crystal	space group	system	method	result
Pb5S2Se2Te	#160	+2% strain along the [0001] axis, no transverse cell relaxation	HSE06	calculated lowest direct bandgap 1.035 eV; strain energy E_s 2.110 meV per atom; uniaxial stress (tension positive) 0.954 GPa
SnZrSi2O7	#5	using the SnZrGe2O7 cell parameters	LAK	calculated lowest direct bandgap 3.518 eV